Calculated properties

| compound | space group | case | theory | result |
|---|---|---|---|---|
| BaAg2CuV2O8 | P-1 | - | r²SCAN | volume 13.7 Å^3/atom |
| Ba3InRu2O9 (0001) surface | P6_3/mmc, No. 194 | terminated by half a plane of In, with 3 O beneath | r²SCAN | local magnetic moment of the topmost Ru atoms 1.33 μ_B |